Computed values

DD-RSH-CAM predicts that the V_{Cu} defect in Sr9Cu2Zn4O14 in No. 12 has a donor level (+/0) above E_v of 1.52 eV, a donor level (+/0) below E_c of 3.27 eV, an acceptor level (0/−) above E_v of 2.06 eV and an acceptor level (0/−) below E_c of 2.73 eV.
DD-RSH-CAM gives the Sn_{i} defect in In2SnO5 in No. 63 (remark: further charges may be stable) a transition level (4+/2+) above E_v of 3.06 eV, a transition level (4+/2+) below E_c of 1.19 eV, a double donor level (2+/+) above E_v of 4.13 eV, a double donor level (2+/+) below E_c of 0.12 eV, a donor level (+/0) above E_v of 4.22 eV and a donor level (+/0) below E_c of 0.03 eV.
DD-RSH-CAM gives the V_{S} defect in BiInS3 in No. 11 (2e (0.75, 0.25, 0.48)) (remark: further charges may be stable) a transition level (2+/0) above E_v of 1.17 eV and a transition level (2+/0) below E_c of 0.91 eV.
DFT-HSE06 predicts that the Sm_{Sr} defect in monazite-type strontium selenate (remark: 4f levels left out) has a transition level (+/−) above E_v of 4.52 eV and a transition level (+/−) below E_c of 1.44 eV.